First-principles data

Q: What does r2SCAN+rVV10 give for HfSn4S7Se3 (P3m1)?
A: The mean electron mass is 0.46 m_e.

Q: What does TASK give for CoRbS2 (R-3m)?
A: The mean electron mass is 0.56 m_e.

Q: What does HSE06+D3 give for C6HCl2N3O6 (C2) (at p = 1.5 GPa) (remark: doubtful)?
A: The mean electron mass is 3.82 m_e.

Task: estimate the GFN1-xTB (tight binding) result for ordered Ge0.75Si0.25C (P-6m2) (+2% [11-20] uniaxial strain) (remark: doubtful: it relaxed to a cell whose proportions differ from the given one's by over 8%).
Answer: mean electron mass 0.58 m_e

Task: estimate the rSCAN result for AgF3Li2 (P-3m1).
Answer: mean electron mass 1.08 m_e

Task: estimate the r2SCAN+rVV10 result for CdGeMg2O4 (Pmm2) (remark: doubtful: the gap is so narrow that the bands may be inverted).
Answer: mean electron mass 0.36 m_e

Q: What does MS2 give for CaNaP (F-43m)?
A: The mean electron mass is 0.63 m_e.

Q: What does WC give for BaSe (P63/mmc)?
A: The mean electron mass is 0.54 m_e.

Q: What does rev-vdW-DF2 give for O8Pb3Sb2 (C2/m) (biaxial ε∥ = +3%, (001) plane)?
A: The mean electron mass is 0.36 m_e.

Q: What does rVV10 give for Sn6H16O4P2 (P-1) (+1.5% biaxial strain in the (100) plane, other dimensions held) (remark: doubtful: it relaxed to a cell whose proportions differ from the given one's by over 8%)?
A: The mean electron mass is 0.54 m_e.

Task: estimate the HSEsol result for RbAlPH (P63mc).
Answer: mean electron mass 0.41 m_e

Q: What does r2SCAN+D3(BJ) give for C10H8N2S (P-1)?
A: The mean electron mass is 2.60 m_e.

Task: estimate the SCAN result for Br4I2K2Ti (C2/m) (at p = 6 GPa) (remark: doubtful).
Answer: mean electron mass 1.19 m_e

Q: What does LDA give for B-type O3Y2 (at p = 5 GPa)?
A: The mean electron mass is 1.09 m_e.

Q: What does r²SCAN give for Au3NaTe4Zr (Imm2)?
A: The mean electron mass is 0.16 m_e.

Task: estimate the MS0 result for Na3PS4 (Pmn21) (remark: doubtful).
Answer: mean electron mass 1.24 m_e

Task: estimate the r²SCAN result for ordered Ba1.5Sr0.5SiO4 (Amm2).
Answer: mean electron mass 0.54 m_e

Task: estimate the MGGAC result for C10H10O4S2 (P-1) (at p = 6 GPa).
Answer: mean electron mass 1.27 m_e

Task: estimate the GGA-PBEsol result for AlCuTe2 (P42/m).
Answer: mean electron mass 0.45 m_e

Task: estimate the vdW-DF2 result for Si2HCl5 (P21/c) (at 1 GPa).
Answer: mean electron mass 2.35 m_e

Task: estimate the SCAN result for RbAu3S2 (C2/m).
Answer: mean electron mass 0.37 m_e

Q: What does LDA (VWN) give for ClLuSe (Pmmn)?
A: The mean electron mass is 0.52 m_e.

Q: What does GGA-PBEsol give for YGeTaO6 (P-31m)?
A: The mean electron mass is 1.83 m_e.

Q: What does LDA give for Au2MgS4Si (I-42m)?
A: The mean electron mass is 0.13 m_e.